Crystal & Space group & Case & Method & Result \\
\hline
MgHfSb & P4/nmm & - & LDA & mean density of states in a window of roughly ±0.2 eV centred on E_F 0.273 states/eV per atom \\
TiRuNiAl & F-43m & on the lattice of TiRuRhAl & r2SCAN & mean density of states in a window of roughly ±0.2 eV centred on E_F 0.551 states/eV per atom; mean Fermi speed 3.336 10⁵ m/s; near-E_F spin polarization 18.19 %; largest local magnetic moment (spin contribution) 0.514 μB \\